We ran transition-state theory on HSE06-D3(BJ)//r2SCAN+rVV10 on the reaction [C4H10O2Si]H* + MoCl5 → [C4H10O2Si]MoCl4* + HCl at a full inhibitor layer of butyltrihydroxysilane (bound by Si(nBu)(OH)3 + H* → SiC4H11O2* + H2O; 2.8 per nm²) on amorphous SiO2 with 4.1 OH per nm² (1.45 nm² cell, gas at 10 Pa) (remark: not checked against measurements; an unconfirmed saddle; one patch of a glass that a learned potential made; the slab has a lower form; with estimated vibrations) and found that its Arrhenius activation energy of the reaction from the adsorbed state (400 °C) is 1.07 eV, its log10 of the rate constant of the reaction from the adsorbed state in s⁻¹ (400 °C) is 5.2, its log10 of the reverse rate constant in s⁻¹ (400 °C) is 7.3 and its log10 of the reaction probability per collision (400 °C) is -3.8.

We ran transition-state theory on rev-vdW-DF2//r2SCAN+rVV10 on the reaction HfCp(NMe2)3 → C11H22HfN3* + H* (by C-H scission; HfCp(NMe2)3 = (cyclopentadienyl)tris(dimethylamido)hafnium) at a full inhibitor layer of 2,2,6,6-tetramethyl-3,5-heptanedione (enol) (bound by Hthd → C11H19O2* + ½ H2; 1.3 per nm²), less one molecule per cell, on clean W(110) (1.48 nm² cell, gas at 10 Pa) (remark: not checked against measurements; with estimated vibrations) and found that its Arrhenius activation energy of the reaction from the adsorbed state (250 °C) is 0.40 eV, its log10 of the rate constant of the reaction from the adsorbed state in s⁻¹ (250 °C) is 9.2, its log10 of the reverse rate constant in s⁻¹ (250 °C) is 1.5 and its log10 of the reaction probability per collision (250 °C) is 0.0.

When the reaction MoF6 → MoF5* + F* (with one of the surface's O pulled off it and onto the Mo in the product's settled form) on amorphous HfO<sub>2</sub> with 6.7 OH per 100 Å² of surface (1.19 nm² cell, gas at 10 Pa) is calculated with transition-state theory on rev-vdW-DF2//r2SCAN+rVV10 (remark: this method missed its lab check on sticking probabilities; a higher saddle may lie on the way; includes a rearrangement of the surface; one patch of a glass that a learned potential made; other bonds change too), the Arrhenius activation energy of the reaction from the adsorbed state (250 °C) is 0.45 eV and the log10 of the rate constant of the reaction from the adsorbed state in s⁻¹ (250 °C) is 8.0.

When the reaction [C2H5O]* + Ru(tmm)(CO)3 → [C2H5O]Ru(tmm)(CO)2* + CO (Ru(tmm)(CO)3 = tricarbonyl(trimethylenemethane)ruthenium) at a full inhibitor layer of ethanol (bound by EtOH + OH* → C2H5O* + H2O; 5.4 per nm²) on amorphous Al2O3 with 7.2 OH per nm² (1.11 nm² cell, gas at 10 Pa) is calculated with transition-state theory on r2SCAN+rVV10 (remark: not checked against measurements; one patch of a glass that a learned potential made; the slab has a lower form; with estimated vibrations), the Arrhenius activation energy of the reaction from the adsorbed state (250 °C) is 2.07 eV, the log10 of the prefactor of the reaction from the adsorbed state in s⁻¹ (250 °C) is 12.0, the log10 of the rate constant of the reaction from the adsorbed state in s⁻¹ (250 °C) is -8.0, the log10 of the reverse rate constant in s⁻¹ (250 °C) is 11.3 and the log10 of the reaction probability per collision (250 °C) is -21.1.

We ran transition-state theory on optB88-vdW//r2SCAN+rVV10 on the reaction Mo(cht)(CO)3 → Mo(cht)(CO)2* + CO (Mo(cht)(CO)3 = tricarbonyl(cycloheptatriene)molybdenum) on amorphous Si3N4 with 4.3 NH2 and 4.3 NH per nm² (1.16 nm² cell, gas at 10 Pa) (remark: r2SCAN+rVV10 missed its lab check on sticking probabilities; its edge-sharing tetrahedra may be unusually reactive; one patch of a glass that a learned potential made; the slab has a lower form) and found that its Arrhenius activation energy of the reaction from the adsorbed state (250 °C) is 1.45 eV, its log10 of the rate constant of the reaction from the adsorbed state in s⁻¹ (250 °C) is -1.8, its log10 of the reverse rate constant in s⁻¹ (250 °C) is 5.2 and its log10 of the reaction probability per collision (250 °C) is -11.0.

When the reaction RuCp2 → C10H9Ru* + H* (by C-H scission; RuCp2 = bis(cyclopentadienyl)ruthenium) at a full inhibitor layer of trimethoxy(propyl)silane (bound by Si(nPr)(OMe)3 → SiC6H15O3* + ½ H2; 1.9 per nm²) on clean Ru(0001) (1.57 nm² cell, gas at 10 Pa) is calculated with transition-state theory on optB88-vdW//r2SCAN+rVV10 (remark: not checked against measurements; the inhibitors move aside, over an unknown barrier; with estimated vibrations), the Arrhenius activation energy of the reaction from the adsorbed state (250 °C) is 1.08 eV, the log10 of the rate constant of the reaction from the adsorbed state in s⁻¹ (250 °C) is 1.6, the log10 of the reverse rate constant in s⁻¹ (250 °C) is 7.4 and the log10 of the reaction probability per collision (250 °C) is -7.5.

When the reaction Ru(tmm)(CO)3 → Ru(tmm)(CO)2* + CO* (Ru(tmm)(CO)3 = tricarbonyl(trimethylenemethane)ruthenium) at a full inhibitor layer of pyridine (bound by pyridine → C5H4N* + ½ H2; 4.7 per nm²) on clean Cu(111) (1.48 nm² cell, gas at 10 Pa) is calculated with transition-state theory on r2SCAN+rVV10 (remark: not checked against measurements; a higher saddle may lie on the way; a surface atom is drawn up, over an unknown barrier; an unconfirmed saddle; with estimated vibrations), the Arrhenius activation energy of the reaction from the adsorbed state (250 °C) is 2.72 eV, the log10 of the prefactor of the reaction from the adsorbed state in s⁻¹ (250 °C) is 13.0, the log10 of the rate constant of the reaction from the adsorbed state in s⁻¹ (250 °C) is -13.2, the log10 of the reverse rate constant in s⁻¹ (250 °C) is 7.5 and the log10 of the forward rate per site in s⁻¹, ignoring the reverse reaction (250 °C) is -22.8.

We ran transition-state theory on optB88-vdW//r2SCAN+rVV10 on the reaction MoCl5 → MoCl4* + Cl* at a full inhibitor layer of butylphosphonic acid (bound by BuPO3H2 → PC4H10O3* + ½ H2; 5.6 per nm²), less one molecule per cell, on bare (100) face of TiN (1.78 nm² cell, gas at 10 Pa) (remark: not checked against measurements; an unconfirmed saddle; each molecule is taken to wait as the bound ion; the adsorbed precursor is ionized, so this holds only at about one per cell; with estimated vibrations) and found that its Arrhenius activation energy of the reaction from the adsorbed state (400 °C) is 0.75 eV, its log10 of the rate constant of the reaction from the adsorbed state in s⁻¹ (400 °C) is 5.2 and its log10 of the forward rate per site in s⁻¹, ignoring the reverse reaction (400 °C) is 3.2.